| formula | space group | case | method | remark | result |
|---|---|---|---|---|---|
| CrSnAsO6 | P42nm, #102 | - | r2SCAN+U | - | crystallographic density Dx 6.10 g/cm3; ΔE vs. competing phases 28 meV per atom |
| Mg8Hg8Zn16SeS31 | Cm, #8 | - | r2SCANh | - | net spin moment 0.00 Bohr magnetons per atom |
| MnIr4Ga3 | Pmmm, #47 | - | r2SCAN | - | net spin moment 0.00 Bohr magnetons per atom |
| RbAg3Sb2 | C2/m, #12 | (1 0 0)-oriented surface | r2SCAN | - | work function 3.65 eV |
| Pr15BiI16O80 | C2, #5 | - | r2SCAN | - | crystallographic density Dx 5.60 g/cm3; ΔE vs. competing phases 62 meV per atom |
| Mo2CuAl5 | P4/mmm, #123 | - | r2SCAN | - | average volume per atom 14.5 Å3/atom |
| Fe3BO6 | Pnma, #62 | (1 0 0)-oriented surface, on: anion | r2SCAN+U | - | ΔE_H* (anion site) -1.20 eV |
| lanthanum iron garnet (La3Fe5O12) | - | - | r2SCAN (on a learned potential's structures, which DFT didn't relax again where its forces were small, with any size correction from that potential's own relaxations) | here with no correction for the supercell's size | oxygen vacancy migration energy for three-dimensional diffusion 0.70 eV |
| SrTi7Ta8C16 | P-1, #2 | - | r2SCAN | - | crystallographic density Dx 9.65 g/cm3; ΔE vs. competing phases 154 meV per atom; E_coh per atom 7.57 eV atom⁻¹; D(EF) 0.27 per eV per atom |
| SnSi3 | P-4m2, #115 | - | r2SCAN+rVV10 | - | net spin moment 0.00 Bohr magnetons per atom |
| TlAsSe3 | P21, #4 | - | evGW0 | - | calculated energy gap 1.93 eV |
| Au3Te6Se4 | P-1 | neutral Se vacancy, Se-rich | r2SCAN+rVV10 | - | formation energy 1.06 eV |
| CaV3O6 | P21/c, #14 | - | r2SCAN+U | - | shear modulus μ 84 GPa; tensile modulus 217 GPa |
| SnSb2Te4 | R-3m, #166 | (0001)-oriented surface | r2SCAN+rVV10 | - | surface energy σ 0.16 J m⁻² |
| HgZn3O4 | Pmn21, #31 | point defect Ag_i | r2SCAN | - | relaxation volume of one Ag interstitial 21.7 Å³; change in total magnetic moment of the cell on adding one Ag atom 0.00 μ_B |
| Mg7HgCd24Te32 | Fmm2, #42 | - | HSEsol | - | E_form -0.64 eV atom⁻¹ |
| Mg2HgZnTe4 | I-42m, #121 | - | r2SCAN | - | net spin moment 0.00 Bohr magnetons per atom |
| D022 NbGa3 | - | dilute solid solution of platinum | r2SCAN | - | solution energy of Pt -1.30 eV; Pt solution enthalpy at saturation 0.17 eV; misfit volume of Pt 1.4 Å³ |
| AgSbTe2 | R-3m | (01-12) surface | r2SCAN | - | surface energy σ 0.23 J m⁻² |
| GdCuAl | P-62m, #189 | - | r2SCAN, for its lowest face | - | surface energy 1.29 J m⁻²; WF 3.66 eV |
| Ga2GeS | I-42d | Hf on Ga's site | the study of a defect in HSE06 (with r2SCAN's lattice and size correction) | - | depth of the defect donor level from the conduction band edge (HSE06 hybrid functional) 0.21 eV; distance of the deepest charge transition level from the closer band edge, calculated with HSE06 0.21 eV |
| LaCo2 | P6/mmm, #191 | - | r2SCAN | - | E_form 0.01 eV atom⁻¹ |
| Cd2Sn2SbP3 | C2, #5 | - | r2SCAN+rVV10 | - | E_form -0.11 eV atom⁻¹ |
| HgSnS | P21/m | neutral Sn vacancy | r2SCAN+rVV10 | - | vacancy-induced change in total magnetic moment 0.00 μ_B |